Simulation summary

Calculations on the C interstitial at the coincidence-lattice interface between Al$_{3}$Sc(111) and Ti(0001) (1:4 surface-cell matching with a 0° twist, titanium strained in plane by -1.6% and -1.6%, one interstitial solute per 0.87 nm² at its most stable site) with r2SCAN (remark: not checked against measurements; an idealized interface, with no sites tried inside the Ti) yield a segregation energy relative to an interstitial site in bulk Al$_{3}$Sc (negative = favourable) of -1.43 eV.

Calculations on interstitial O at the Σ5 (310)[001] symmetric tilt grain boundary in L12 Al3Sc (one solute atom per 1.06 nm²) with r2SCAN (remark: not checked against measurements) yield a minimum segregation energy over all sites, referenced to an interstitial site in bulk Al$_{3}$Sc (negative = attractive) of -0.92 eV.

Calculations on Al$_{3}$Sc(111)/WC-type TaN(0001) CSL heterointerface (N-terminated TaN) with interstitial O (interfacial solute density of one atom per 0.87 nm², 1:4 surface cells in coincidence at 0°, TaN side strained by -1.6% and -1.6%) with PBEsol (remark: not checked against measurements; an idealized interface, with no sites tried inside the TaN) yield a minimum segregation energy over all sites, referenced to an interstitial site in bulk Al$_{3}$Sc (negative = attractive) of -1.03 eV.

With r2SCAN, we obtain for interstitial F at the metastable form of the coincidence interface of Al3Sc(111) with N-terminated wurtzite AlN(000-1) (most stable interstitial site, solute density one per 1.16 nm², cells matched 4:13 at the surfaces, in-plane twist 13.9°, AlN strains 3.2% and 3.2%) (remark: not checked against measurements; an idealized interface, with no sites tried inside the AlN; the clean interface may be only metastable) a segregation energy relative to an interstitial site in bulk Al$_{3}$Sc (negative = favourable) of -2.63 eV.